Calculated properties

Pb₄S₃Se₂Sn (Imm2); r²SCAN; length of lattice vector a: 4.256 Å; lattice constant b: 6.038 Å; length of lattice vector c: 21.32 Å; crystal density: 7.286 g/cc; mean nearest-neighbour distance: 2.977 Å; shortest Se–neighbor distance in the first coordination shell: 3.007 Å
S₈SnTiWZr (P1̄); r²SCAN; length of lattice vector a: 6.887 Å; lattice constant b: 7.071 Å; length of lattice vector c: 7.351 Å; crystal density: 4.357 g/cc; mean nearest-neighbour distance: 2.443 Å
MnO₆Pd₂Pt (Cmmm), +0.75% biaxial strain parallel to (001); r²SCAN; length of lattice vector a: 7.182 Å; lattice constant b: 10.00 Å; length of lattice vector c: 3.140 Å; crystal density: 8.228 g/cc; mean nearest-neighbour distance: 2.011 Å; shortest O–neighbor distance in the first coordination shell: 1.952 Å
Sc2FeCuCo4C2 (I4/mmm), at 4 GPa; r²SCAN; length of lattice vector a: 5.306 Å; length of lattice vector c: 7.700 Å; crystal density: 7.185 g/cc; mean nearest-neighbour distance: 2.041 Å; shortest Sc–neighbor distance in the first coordination shell: 2.653 Å; longest Sc bond length in the first coordination shell: 2.688 Å
TaW₃ (Cmcm); r²SCAN; length of lattice vector a: 6.395 Å; lattice constant b: 9.045 Å; length of lattice vector c: 4.515 Å; crystal density: 18.63 g/cc; mean nearest-neighbour distance: 2.759 Å
Si₃Sn (P3̄m1); r²SCAN; length of lattice vector a: 4.025 Å; length of lattice vector c: 13.38 Å; crystal density: 3.591 g/cc; mean nearest-neighbour distance: 2.420 Å; shortest Si–neighbor distance in the first coordination shell: 2.361 Å; longest Si bond length in the first coordination shell: 2.609 Å
AlSc (P2₁/m); r²SCAN; length of lattice vector a: 3.369 Å; lattice constant b: 4.339 Å; length of lattice vector c: 5.770 Å; crystal density: 2.962 g/cc; mean nearest-neighbour distance: 2.792 Å; mean bond length at the Al site for 9-fold coordination: 2.898 Å
CoNb₂ (I4/mcm), +1.5% biaxial strain parallel to (110); r²SCAN; length of lattice vector a: 6.067 Å; length of lattice vector c: 5.075 Å; crystal density: 8.707 g/cc; mean nearest-neighbour distance: 2.585 Å; shortest Nb–neighbor distance in the first coordination shell: 2.583 Å; longest Nb bond length in the first coordination shell: 3.261 Å
CsRbKSb (F-43m); r²SCAN; length of lattice vector a: 8.792 Å; crystal density: 3.706 g/cc; mean nearest-neighbour distance: 3.807 Å
GeSSeSn (R3m), +4.5% biaxial strain parallel to (0001); r²SCAN; length of lattice vector a: 4.160 Å; length of lattice vector c: 20.10 Å; crystal density: 5.000 g/cc; mean nearest-neighbour distance: 2.742 Å; shortest Ge–neighbor distance in the first coordination shell: 2.728 Å; longest Ge bond length in the first coordination shell: 3.049 Å
B₂GaO₆Sr (R3̄), -1% biaxial strain parallel to (0001); r²SCAN; length of lattice vector a: 4.808 Å; length of lattice vector c: 16.87 Å; crystal density: 4.056 g/cc; mean nearest-neighbour distance: 1.541 Å; shortest Ga–neighbor distance in the first coordination shell: 1.969 Å; longest Ga bond length in the first coordination shell: 1.969 Å
O₄TiW (Imm2); GGA-PBEsol; length of lattice vector a: 3.998 Å; lattice constant b: 6.546 Å; length of lattice vector c: 7.356 Å; crystal density: 5.101 g/cc; mean nearest-neighbour distance: 1.872 Å
BaCu4As2 (Cmmm), at 20 GPa; r²SCAN (remark: doubtful: two programs disagree under PBEsol); length of lattice vector a: 3.915 Å; length of lattice vector c: 3.930 Å; longest Cu bond length in the first coordination shell: 2.774 Å
CaMgSSe (Amm2), -2.4% strain applied along the [010] axis; HSE; length of lattice vector a: 5.669 Å; lattice constant b: 4.073 Å; length of lattice vector c: 16.38 Å; crystal density: 3.081 g/cc; mean nearest-neighbour distance: 2.580 Å; shortest Ca–neighbor distance in the first coordination shell: 2.734 Å
MgZnO2 (I41/amd), -1.5% biaxial strain in the (001) plane; r²SCAN; length of lattice vector a: 4.164 Å; length of lattice vector c: 8.647 Å; crystal density: 5.390 g/cc; mean nearest-neighbour distance: 2.083 Å; shortest O–neighbor distance in the first coordination shell: 2.083 Å; longest O bond length in the first coordination shell: 2.213 Å
F₃Na₃O₃Te (R3); HSE; length of lattice vector a: 5.685 Å; crystal density: 3.679 g/cc; mean nearest-neighbour distance: 2.041 Å
B₄N₃P (Cm), -0.5% biaxial strain parallel to (001); r²SCAN; length of lattice vector a: 9.044 Å; lattice constant b: 2.715 Å; length of lattice vector c: 4.787 Å; crystal density: 3.337 g/cc; mean nearest-neighbour distance: 1.618 Å; shortest N–neighbor distance in the first coordination shell: 1.558 Å
AgBeO₄V (I4̄); r²SCAN; length of lattice vector a: 4.878 Å; length of lattice vector c: 7.584 Å; crystal density: 4.267 g/cc; mean nearest-neighbour distance: 1.743 Å
CoPS (Pmn2₁), +1% strain applied along the [100] axis; HSE; length of lattice vector a: 3.401 Å; lattice constant b: 4.403 Å; length of lattice vector c: 5.373 Å; crystal density: 5.034 g/cc; mean nearest-neighbour distance: 2.177 Å; shortest P–neighbor distance in the first coordination shell: 2.154 Å [experiment: unstrained CoPS (pyrite-type derivative): density 5.08 g/cm³ (298 K, tetragonal, X-ray density)]
BaS₄Sr₃ (Cmmm); r²SCAN; length of lattice vector a: 8.694 Å; lattice constant b: 12.29 Å; length of lattice vector c: 4.341 Å; crystal density: 3.784 g/cc; mean nearest-neighbour distance: 3.043 Å
AuCuIn₄Sc₆ (I4/mmm), -1.5% biaxial strain parallel to (001); r²SCAN; length of lattice vector a: 4.646 Å; length of lattice vector c: 23.16 Å; crystal density: 6.572 g/cc; mean nearest-neighbour distance: 2.980 Å; shortest Sc–neighbor distance in the first coordination shell: 2.861 Å; longest Sc bond length in the first coordination shell: 3.338 Å
HgMgS₂ (R3m); r²SCAN; length of lattice vector a: 4.107 Å; length of lattice vector c: 19.95 Å; crystal density: 4.939 g/cc; mean nearest-neighbour distance: 2.480 Å; shortest Hg–neighbor distance in the first coordination shell: 2.554 Å; longest Hg bond length in the first coordination shell: 2.562 Å
AgCoCuTi (P4mm), P = 6 GPa; r²SCAN; length of lattice vector a: 3.001 Å; length of lattice vector c: 5.893 Å; crystal density: 8.708 g/cc; mean nearest-neighbour distance: 2.502 Å; shortest Ti–neighbor distance in the first coordination shell: 2.402 Å; longest Ti bond length in the first coordination shell: 3.051 Å
Mo₄Ta (I4/mmm); r²SCAN; length of lattice vector a: 3.175 Å; length of lattice vector c: 15.94 Å; crystal density: 11.67 g/cc; mean nearest-neighbour distance: 2.729 Å; mean bond length at the Ta site for 8-fold coordination: 2.787 Å